| crystal | space group | system | theory | remark | ²⁷Al isotropic hyperfine coupling constant [MHz] | ²⁷Al anisotropic hyperfine constant b (A∥ = a + 2b) [MHz] |
|---|---|---|---|---|---|---|
| aluminum nitride | - | Mg at the Al position neighboring Zr at the Al position (Mg_Al–Zr_Al), charge +1, spin 1/2, about Cs symmetry, nucleus: Al with 4 N at 1.87 to 1.91 Å, 1.91 Å from the atom with the most spin, mean of 2 alike | DD-PBE0 on HSE06 geometries | the isotropic part lacks core polarization | -26.4 | 1.05 |
| α-Al2O3 | R-3c | F on O's site next to Mg on Al's site, charge +1, spin 1/2, about C1 symmetry, nucleus: Al with 6 O at 1.82 to 2.08 Å, 2.08 Å from the atom with the most spin | hybrid DFT (HSE06) | HSE06, which gave the structure, may spread the hole too far; the isotropic part lacks core polarization | -9.38 | 0.89 |
| sinoite (disilicon dinitride oxide) | - | Al at the Si position neighboring P at the Si position (Al_Si–P_Si), charge -1, spin 1/2, about C1 symmetry, nucleus: Al with 1 O at 1.78 Å and 3 N at 1.82 to 1.84 Å, part of the defect, 2.9 Å from the atom with the most spin | r²SCAN on HSE06 geometries | this charge is never the stable one; the isotropic part lacks core polarization | -8.97 | 0.30 |
| HZO | Pc | Al at the Zr position neighboring W at the Hf position (Al_Zr–W_Hf), polar orthorhombic phase, Hf and Zr in alternate (001) planes, charge -2, spin 3/2, about C1 symmetry, nucleus: Al with 6 O at 1.87 to 2.08 Å, part of the defect, 3.62 Å from the atom with the most spin | hybrid DFT (HSE06) | the isotropic part lacks core polarization | 12.1 | 0.82 |
| magnesium oxide | - | Al at the Mg position neighboring a Mg vacancy (Al_Mg–V_Mg), charge +1, spin 1, about C2v symmetry, nucleus: Al with 6 O at 1.91 to 2.05 Å, part of the defect, 3.58 Å from the atom with the most spin | DD-PBE0 on HSE06 geometries | the isotropic part lacks core polarization | -0.63 | 0.22 |
| 4H-silicon carbide | - | Al at the Si position neighboring a C antisite on the Si site (Al_Si–C_Si), 4H polytype, charge 0, spin 1/2, on the quasi-cubic site of Si and the quasi-cubic site of Si, about C1 symmetry, nucleus: Al with 4 C at 1.95 to 2.16 Å, part of the defect, 2.16 Å from the atom with the most spin | DD-PBE0 on HSE06 geometries | the isotropic part lacks core polarization | -36.5 | 10.4 |
| alpha-quartz germanium dioxide | - | Al at the Ge position neighboring N at the O position (Al_Ge–N_O), charge +1, spin 1/2, about C1 symmetry, nucleus: Al with 3 O at 1.68 to 1.89 Å and 1 N at 1.94 Å, part of the defect, 1.94 Å from the atom with the most spin | r²SCAN on HSE06 geometries | the isotropic part lacks core polarization | -21.2 | 1.59 |